Simulation summary

- interstitial Y in amorphous Si4O5N2, mean of per-cell minimum-energy sites: r2SCAN+rVV10 on r2SCAN geometries (remark: not checked against measurements; a learned potential made the glass; an electronic state is unsure) (+1/0) level relative to the valence band maximum 2.46 eV
- Os (P63/mmc), P on Os's site at the I2 stacking fault on (0001): RPBE on r2SCAN geometries (remark: not checked against measurements; the reference site may not be converged; a lower structure may be missing) E_seg at the site nearest the fault plane, negative for binding -0.545 eV
- BSG (Si30B8O72, B:Si = 4:15), reaction B-O + HF → B-F + H-O of one molecule with one B-O bond, for cleavage of one typical 1.36 Å bond between the B under attack (bound to 3 O) and the departing O (bound to 1 B and 1 Si, bond angle 125°): PBE0-D3(BJ) on r2SCAN+rVV10 geometries (remark: barely checked against measurements; the glass is a bond-switching model; probably about 0.2 eV too low, to judge by coupled cluster on molecules; the attacked bond doesn't fully break) E(TS) − E(free molecule) − E(empty glass) 0.76 eV, activation energy relative to the molecule's lowest-energy state next to the bond 1.14 eV
- gas-phase dissociation Si(iBu)F3 → Si(iBu)F2 + F: r2SCAN-D4//ωB97X-D3(BJ) (remark: not checked against measurements) bond dissociation energy at 0 K 6.89 eV
- an antiparallel bilayer of PtS2 sliding from AbC AcB to AbC BaC stacking, sites lettered from the bottom, anions in capitals: LDA (remark: not checked against measurements) shear DW energy (FK model) 1.027 eV/nm, tensile domain-wall energy per unit length in the FK model 1.709 eV/nm, Frenkel–Kontorova soliton width for a tensile wall 4.54 nm
- amorphous Si3N4 film surface with NH2 and NH site densities of 4.3 and 4.3 nm⁻², respectively, reaction N-[C3H7Cl2Si]* + Ru(EtCp)2 → N-Ru(EtCp)* + [C3H7Cl2Si]EtCp (Ru(EtCp)2 = bis(ethylcyclopentadienyl)ruthenium) at a full inhibitor layer of trichloro(propyl)silane (bound by Si(nPr)Cl3 + H* → SiC3H7Cl2* + HCl; 2.6 per nm²), less one molecule per cell,, simulation cell cross-section 1.16 nm²: r2SCAN+rVV10 (remark: not checked against measurements; its edge-sharing tetrahedra may be unusually reactive; one patch of a glass that a learned potential made; the separated products may be too high; the slab has a lower form) net reaction energy with reactants and products at infinite separation 3.21 eV
- interstitial B at the coincidence interface of Al3Sc(111) with Ta-terminated WC-type TaN(0001), most stable interstitial site, one solute atom per 0.87 nm², matched at 1:4 surface cells, rotated by 0°, TaN strained by -1.6% and -1.6%: r²SCAN (remark: not checked against measurements; an idealized interface, with no sites tried inside the TaN) E_seg relative to a bulk Al3Sc interstitial site (negative = bound) -0.92 eV
- gaseous TiCl3(acac)⁺, doublet, cation of: (acetylacetonato)trichlorotitanium: ωB97X-D3(BJ) Ti partial atomic charge (Hirshfeld) 0.48 e, partial charge per Cl atom (Hirshfeld) -0.06 e, Hirshfeld partial charge on the acetylacetonate (acac) group 0.70 e, Hirshfeld Nα − Nβ for the Ti atom 0.01, Hirshfeld spin population per Cl atom 0.01, Hirshfeld spin population on the acetylacetonato ligand 0.97
- wurtzite GaN (P63mc), B on Ga's site next to F on N's site, charge 0, C3v symmetry: HSE06 at r2SCAN's lattice bond length r(F–B) in the defect centre 1.429 Å
- Mo (Im-3m), interstitial He at the 1/2⟨111⟩ edge dislocation, Burgers vector 1/2⟨111⟩, line along ⟨112⟩, glide plane (110), one defect per 7.7 Å of line: r2SCAN on PBEsol geometries (remark: this method missed its lab check in other metals) dislocation binding energy Eb (Eb > 0 means attraction) 2.22 eV
- initially bare InP(110), after adsorbing 8.2 HCl per nm², removal of one surface atom as PCl3(g), 1.47 nm² cell: r2SCAN+rVV10 (remark: not checked against measurements; a rebuilt layer, which a real surface needn't reach; an upper bound) E_rem, lowest value among the sites found, any ligands sourced from the surface 4.61 eV
- bare W(110), C atom (in C4F3; bonded to F and 2 C, and to W of the surface) of reacted hexafluorobutadiene (split into 3 × F (on W) and C4F3 (on W)), coverage 0.88 per nm²: r2SCAN ΔSCF on r2SCAN+rVV10 geometries (remark: not checked against measurements; other products may be lower) core-level C 1s binding-energy shift (relative to C bonded to 2 C and F in gaseous C4F6, after adding the adsorbate-free surface's work function) -3.02 eV, initial-state part of the C 1s shift (relative to C bonded to 2 C and F in gaseous C4F6, after adding the adsorbate-free surface's work function) 0.38 eV, final-state (screening) part of the C 1s shift (relative to C bonded to 2 C and F in gaseous C4F6, after adding the adsorbate-free surface's work function) -3.40 eV
- Hf(MeCp)2Me(OMe) adsorbed on bare Ru(0001), intact molecule, surface coverage 0.63 nm^-2: vdW-DF2 (remark: the same calculation in r2SCAN+rVV10 missed its lab check; partly dissociated, with a bond stretched by over 18%; at best metastable, as a reacted form is lower in r2SCAN+rVV10) E_slab+ads − E_slab − E_ads,free -0.81 eV
- hydroxyl-terminated monoclinic HfO2(-111) with 2.3 terminal and 2.3 bridged OH per nm² plus 2.3 coadsorbed H2O per nm², band of the torsion of OH2 bonded to Hf (3 modes per cell), supercell cross-section 1.3 nm²: GGA-PBEsol (remark: not checked against measurements) infrared intensity I⊥ (per cell, field perpendicular to the surface plane) 30 km/mol
- gas-phase electron-impact dissociative ionization e + CrOF4 → CrF4⁺ + O + 2e: ωB97M-V//ωB97X-D3(BJ) (remark: not checked against measurements; the double hybrid and the other functionals disagree) thermochemical threshold at 0 K 13.29 eV
- aqueous H2O + Hf(OH)3(NHHf(OH)3) reaction that gives Hf(OH)3(NH2) + Hf(OH)4, solutes in molecular (undissociated) form, 1 M in pure water, implicit solvation only: ωB97M-V/SMD//B3LYP-D4 (remark: checked against only a few measurements) ΔrG(25 °C) -54.4 kJ mol⁻¹, electronic energy change of the reaction -42.3 kJ mol⁻¹
- gas-phase dissociation SnH3(OMe) → SnH3 + OCH3: r2SCAN-D4//ωB97X-D3(BJ) (remark: not checked against measurements) bond dissociation energy at 0 K 3.02 eV
- O substituting for S in an isolated 2H-MoS2 monolayer biaxially stretched by 4%: rev-vdW-DF2 stable defect charge q (EF = midgap) 0.00 e
- isolated neutral Ga–I atom pair, lowest-energy electronic solution found, head-on encounter, energy as ECM: scalar-relativistic Hartree-Fock (remark: not checked against measurements) distance of closest approach at 1000 eV 0.654 Å, distance of closest approach at 3000 eV 0.4644 Å
- the gas-phase reaction SiH3Cl → SiH2Cl + H: ωB97M-V//PBE0-D3(BJ) (remark: not checked against measurements) reaction enthalpy ΔrH at T = 298 K 386.1 kJ mol⁻¹
- reaction of [Si(OH)4] with C6H6O in water to give [Si(C6H5O)(OH)3] and H2O, ligand, in any protonation state: phenolate: ωB97M-V/SMD//B3LYP-D4 with 12 explicit outer waters plus a DLPNO-CCSD(T) correction found without them (remark: not checked against measurements, and ωB97M-V/SMD's mean absolute error on binding constants is 1.8 log units) logarithmic equilibrium constant log K at 25 °C -1.9
- reaction AlCpI2* → AlCpI* + I* on Al-terminated γ-TiAl(110): RPBE//rev-vdW-DF2 (remark: the barrier may be too low, as DFT didn't follow the whole path) activation energy from the adsorbed reactant 0.38 eV, energy of the activated complex relative to the reactant in the gas phase -0.19 eV
- amorphous organosilicate dielectric (SiCOH) averaging 0.67 methyl groups per silicon atom (simulated as Si27C18O45H54), reaction Si-CH3 + H2 → Si-H + CH4 of one molecule with one Si-CH3 bond, saddle-point configuration for scission of one 1.84 Å bond selected as typical, 3 O and 1 C on the attacked Si, 3 H and 1 Si on the outgoing C, whose other bonds start at 110°, 110° and 111° to it: r2SCAN+rVV10 (remark: the glass is a bond-switching model; other bonds change too) imaginary frequency (rest of the glass fixed) 1275 cm⁻¹, r(Si_attacked–C_leaving) 2.17 Å, Si–H distance (attacked atom to the molecule's attacking atom) 1.68 Å, distance d(H–H) between the molecule's attacking atom and the atom being transferred 1.13 Å, leaving C–transferred H separation 1.35 Å
- a shorted capacitor of tetragonal (P4mm) BaTiO3 (001) between RuO2-ended SrRuO3(001) electrodes, 21 cation planes thick, ending in BaO, cubic perovskite SrRuO3 strained to fit the film, abrupt single-domain model: TASK on r2SCAN+rVV10 geometries (remark: the same calculation in r2SCAN+rVV10 missed its lab check; sensitive to spin; a band edge is near the Fermi level in r2SCAN+rVV10, so carriers may spill into the film; includes any change in the interface's bonding) switching-induced shift of the electron injection barrier (P away from minus toward the electrode) 0.95 eV